## Sr2CoCuP2 (P-6m2, #187)
MS1 results
remark: doubtful
magnetic moment: 0.22 μB per atom

## (110) VMo2 surface (Cmcm, #63), 12.0 Å thick layer
HSE06 results
theoretical band gap: 0.00 eV

## Ti6C5O (C2/m, #12), neutral titanium vacancy (V_Ti) (site 2 of 2), calculated in a cell of 36 atoms
r2SCAN results
mean outward shift of the defect site's first shell of neighbours: 0.081 Å
largest shift of a host atom: 0.127 Å

## Y7Ni2TeSe (Imm2, #44)
HISS results
density of states within about 0.4 eV of the Fermi level: 0.608 states/eV per atom
energy of mixing from Y7Ni2Te2 and Y7Ni2Se2 in the Imm2 structure: 1.862 meV/atom

## (110) AlN surface (P42/mnm, #136), 13.1 Å thick layer
LDA results
ionization energy: 5.93 eV
experiment: AlN (P63mc): ionisation energy = 9.5 eV (air-exposed epitaxial film, unchanged after sputter and anneal, synchrotron ARUPS)

## MoMnFeAl (P4mm, #99), manganese-site vanadium, sublattice concentration 1/8
vdW-DF-cx results
density of states within about 0.4 eV of the Fermi level: 0.731 states/eV per atom

## TaMoS3Te (P2/m, #10), molybdenum-site indium (In_Mo), sublattice concentration 1/4
HSE06+D3(BJ) results
remark: doubtful: the cells may differ in a second way, such as a distortion that only some of them made, so their differences needn't come from the stated change
density of states within about 0.4 eV of the Fermi level: 0.252 states/eV per atom

## V2Ru3 (I4/mmm)
r2SCAN results
lattice constant a: 2.982 Å
lattice constant c: 15.26 Å

## Ca3MnN3 (Cmcm, #63), nitrogen-site oxygen (O_N) (5-fold site), sublattice concentration 1/12
r2SCAN results
net spin moment of the cell: 1 μB
largest spin moment on one atom: 2.415 μB

## TeP2O6Cl2 (P-3)
r2SCAN+D3(BJ) results
volume: 19.3 Å³ per atom

## (10-10) NbMoCo4 surface (P-3m1, #164), 4.0 Å thick layer
PBEsol results
remark: doubtful
largest spin moment on one atom: 1.061 μB

## BaWO4 (C2/c, #15), tungsten-site zinc (Zn_W), sublattice concentration 1/4
mBEEF results
remark: doubtful: it includes the strain energy of another functional's geometry
substitution energy: 11.12 eV

## Ni2B2ClF9 (P1, #1), far configuration
mBEEF results
remark: not the ground state; doubtful
theoretical widest gap near the Fermi level: 2.320 eV

## FeRhNi2 (I4/mmm, #139), neutral rhodium vacancy (V_Rh), relative to the pure elements, supercell of 36 atoms
r2SCAN+rVV10 results
remark: doubtful: it includes the strain energy of another functional's geometry
formation energy: 2.09 eV

## (101) Y5RuAg4 surface (P4/mmm, #123), 10.3 Å thick layer
r2SCAN results
density of states within about 0.2 eV of the Fermi level: 0.696 states/eV per atom

## FeMoO4 (F-43m), W substituting for Mo, 1 in 4
SOGGA results
density of states within about 0.4 eV of the Fermi level: 0.386 states/eV per atom
spin polarisation near the Fermi level: -100 %
net spin moment of the cell: 16 μB
largest spin moment on one atom: 3.504 μB